Computed values

Compound  Space group  Case  Method  Remark  Isotropic ¹¹B hyperfine coupling a [MHz]  Axial ¹¹B hyperfine coupling b (A∥ = a + 2b) [MHz]  Quadrupole coupling eQVzz/h of ¹¹B [MHz]  Net spin on the atom (in its Voronoi cell) [electrons]
BN  F-43m  vacancy–S defect pair (Va_N–S_N), charge +1, spin 1/2, about Cs symmetry, nucleus: B with 4 N at 1.55 to 1.57 Å, 2.45 Å from the atom with the most spin, mean of 2 alike  DD-PBE0 on HSE06 geometries  a lower, rearranged state exists  8.28  1.04  0.26  0.009